{"compound": "Ti₃Cu₂O", "space_group": "#213", "method": "GGA-PBEsol", "volume [Å^3/atom]": 12.2}